Br4 Rb1 Tl1 in #88
functional: r2SCAN+rVV10
density: 4.54 g/cm³
decomposition energy ΔE<sub>d</sub> (compound minus competing phases): 7 meV/atom
cohesion energy: 2.60 eV per atom

perovskite lanthanum titanium trioxide in #62
functional: r2SCAN+U
density: 6.18 g/cm³
decomposition energy ΔE<sub>d</sub> (compound minus competing phases): -69 meV/atom

TiAg5Hg in P4/nmm
functional: r²SCAN
density: 10.56 g/cm³
decomposition energy ΔE<sub>d</sub> (compound minus competing phases): 8 meV/atom
cohesion energy: 2.81 eV per atom
density of states at the Fermi level: 0.37 per eV per atom

MnScTiO5 in P21/c
functional: r2SCAN+U
density: 3.92 g/cm³
decomposition energy ΔE<sub>d</sub> (compound minus competing phases): 22 meV/atom

Sn2GeSi in R3m
functional: r²SCAN
density: 5.03 g/cm³
decomposition energy ΔE<sub>d</sub> (compound minus competing phases): 76 meV/atom
cohesion energy: 3.69 eV per atom

C1 Ca1 Ta1 W1 in #63
functional: r²SCAN
density: 8.78 g/cm³
decomposition energy ΔE<sub>d</sub> (compound minus competing phases): 76 meV/atom
cohesion energy: 6.68 eV per atom
density of states at the Fermi level: 0.38 per eV per atom

La4W3MoO14 in C2/m
functional: r2SCAN+U
density: 7.85 g/cm³
decomposition energy ΔE<sub>d</sub> (compound minus competing phases): 36 meV/atom

AlGe3N5 in Pna21
functional: r²SCAN
density: 4.78 g/cm³
cohesion energy: 4.73 eV per atom